Computed values

With DFT-r2SCAN, we obtain for PtO2 in Pnma an E<sub>f</sub> of -0.60 eV/atom. Experimentally, PtO2 (phase not stated) has a formation enthalpy of -133.3 kJ/mol. With r²SCAN+rVV10, we obtain for BrCl3Th2 in P3m1 an E<sub>f</sub> of -2.01 eV/atom. Calculations on eulytine (Bi<sub>4</sub>Si<sub>3</sub>O<sub>12</sub>) with DFT-r2SCAN yield an E<sub>f</sub> of -2.18 eV/atom. Calculations on MoNb<sub>4</sub>Te<sub>4</sub> in I4/m with DFT-r2SCAN yield an E<sub>f</sub> of -0.45 eV/atom. Calculations on Li<sub>2</sub>B<sub>3</sub>N<sub>3</sub>Br<sub>2</sub> in P321 with r²SCAN+rVV10 yield an E<sub>f</sub> of -1.51 eV/atom. With DFT-r2SCAN, we obtain for ZnIr in Pm-3m an E<sub>f</sub> of -0.17 eV/atom. Calculations on ordered SrI<sub>0.5</sub>Cl<sub>1.5</sub> in Pn-3m with r²SCAN+rVV10 yield an E<sub>f</sub> of -2.57 eV/atom. With r²SCAN+rVV10, we obtain for ordered RbIn<sub>0.5</sub>Al<sub>0.5</sub>F<sub>3</sub> in Fm-3m an E<sub>f</sub> of -3.17 eV/atom. With DFT-r2SCAN, we obtain for GaZnCu<sub>2</sub> in Pnma an E<sub>f</sub> of -0.10 eV/atom. With r²SCAN+rVV10, we obtain for WOBr<sub>3</sub> in P-1 an E<sub>f</sub> of -1.08 eV/atom. As measured, WOBr3 (phase not stated) has a formation enthalpy of -527 kJ/mol (single crystal). With r²SCAN+rVV10, we obtain for NbO2Br in Pnma an E<sub>f</sub> of -2.37 eV/atom. With r²SCAN+rVV10, we obtain for IF<sub>7</sub> in Pmn2<sub>1</sub> an E<sub>f</sub> of -1.47 eV/atom. Calculations on Bi<sub>4</sub>SiTe<sub>5</sub> in I4/m with DFT-r2SCAN yield an E<sub>f</sub> of 0.06 eV/atom. Calculations on OsTi<sub>6</sub>Sb in Pm-3 with DFT-r2SCAN yield an E<sub>f</sub> of -0.37 eV/atom. Calculations on Sc<sub>2</sub>FeTe<sub>2</sub> in I-42d (no spin) with DFT-r2SCAN yield an E<sub>f</sub> of -0.78 eV/atom. With r²SCAN+rVV10, we obtain for InTlSiF<sub>6</sub> in P3m1 an E<sub>f</sub> of -2.83 eV/atom. With DFT-r2SCAN, we obtain for Hf<sub>3</sub>Ba<sub>5</sub>Sb<sub>2</sub>O<sub>15</sub> in R3m an E<sub>f</sub> of -3.07 eV/atom. With DFT-r2SCAN, we obtain for YTeCl in P4/nmm an E<sub>f</sub> of -2.04 eV/atom. Calculations on TiInSnB in P-3m1 with DFT-r2SCAN yield an E<sub>f</sub> of -0.42 eV/atom. With DFT-r2SCAN, we obtain for Sr<sub>2</sub>NCl in R-3m an E<sub>f</sub> of -1.68 eV/atom. With r²SCAN+rVV10, we obtain for CuLiK<sub>2</sub>Te<sub>2</sub> in P-4m2 an E<sub>f</sub> of -0.94 eV/atom. Calculations on RhTh<sub>2</sub>SiP in P6<sub>3</sub>/mmc with DFT-r2SCAN yield an E<sub>f</sub> of -1.30 eV/atom. With r²SCAN+rVV10, we obtain for NiLaSb in P6<sub>3</sub>/mmc an E<sub>f</sub> of -0.97 eV/atom. Calculations on Pt<sub>4</sub>CaSi<sub>4</sub> in I4/m with DFT-PBE yield an E<sub>f</sub> of -0.66 eV/atom. Calculations on ordered HfAuGa<sub>0.5</sub>Al<sub>0.5</sub> in P-4m2 with DFT-HSE06 yield an E<sub>f</sub> of -0.57 eV/atom. Calculations on Au<sub>2</sub>YbKSb<sub>2</sub> in P-3m1 with r²SCAN+rVV10 yield an E<sub>f</sub> of -0.73 eV/atom. With vdW-DF-cx, we obtain for ordered Ga<sub>0.75</sub>Al<sub>0.25</sub>Se in P3m1 an E<sub>f</sub> of -0.59 eV/atom. Calculations on BiPbO<sub>2</sub>I in Cmcm with DFT-HSE06 yield an E<sub>f</sub> of -1.07 eV/atom. Calculations on CuRuZr<sub>4</sub> in I422 with DFT-PBEsol yield an E<sub>f</sub> of -0.25 eV/atom. Calculations on CuAg<sub>7</sub>I<sub>5</sub>Br<sub>3</sub> in R3m with r²SCAN+rVV10 yield an E<sub>f</sub> of -0.28 eV/atom. Calculations on Al<sub>2</sub>ScGe<sub>2</sub> in P-3m1 with DFT-r2SCAN yield an E<sub>f</sub> of -0.38 eV/atom. Calculations on VO<sub>2</sub>H in Pc with r²SCAN+D4 yield an E<sub>f</sub> of -2.09 eV/atom.